Q: What does transition-state theory on HSE06-D3(BJ)//r2SCAN+rVV10 give for the reaction SiH2* → SiH* + H* (decomposition of an adsorbed fragment; the group's H moves to a surface Si atom that is bonded to its site) bridging neighbouring atoms of two dimers in one row (Si and Si) on otherwise clean Si(001)-2×1 under +1.5% in-plane strain (lateral cell area of 2.44 nm²) (remark: r2SCAN+rVV10 missed its lab check on barriers; a bare dimer is flat rather than buckled in some state; a state with two lone dangling bonds may have a lower, spin-polarized form; on this stretched face a flat dimer may be lower)?
A: The decadic logarithm of the kinetic constant for passing over the barrier, k in s⁻¹, at 400 °C is 5.6, the decadic logarithm of the kinetic constant for passing over the barrier, k in s⁻¹, at 600 °C is 7.4, the decadic logarithm of the kinetic constant for passing over the barrier, k in s⁻¹, at 800 °C is 8.5 and the decadic logarithm of the kinetic constant for passing over the barrier, k in s⁻¹, at 1000 °C is 9.2.

Task: estimate the transition-state theory on HSE06-D3(BJ)//r2SCAN+rVV10 result for the reaction Si2H6(g) → SiH3* + SiH3* (dissociative adsorption; the two halves go to neighbouring atoms of two dimers in one row) at whichever two nearby dimer atoms give the lowest path (bare Ge and bare Ge) on clean 2×1-reconstructed Si(001) with two top layers of Ge (lateral cell area of 2.36 nm²) (remark: r2SCAN+rVV10 missed its lab check on barriers).
Answer: log10 k_ads→TS (k in s⁻¹) at 800 °C 7.3 and log10 k_ads→TS (k in s⁻¹) at 1000 °C 7.9

Q: What does transition-state theory on r2SCAN+rVV10 give for the reaction O-Zr(C5H5)(NMe2)2* + H → O-Zr(C5H5)(NMe2)* + HNMe2 (ligand's removal by a hydrogen atom; following O-H* + ZrCp(NMe2)3 → O-Zr(C5H5)(NMe2)2* + HNMe2; the grafted Zr is bonded to one O of the surface) on α-cristobalite SiO2(101) with 4.9 single silanols per nm² (1.63 nm² cell) (remark: not checked against measurements; the surface has already gained unpaired spins)?
A: The log10 k_ads→TS (k in s⁻¹) at 100 °C is 11.0, the log10 k_ads→TS (k in s⁻¹) at 200 °C is 11.5, the log10 k_ads→TS (k in s⁻¹) at 300 °C is 11.8 and the log10 k_ads→TS (k in s⁻¹) at 400 °C is 12.0.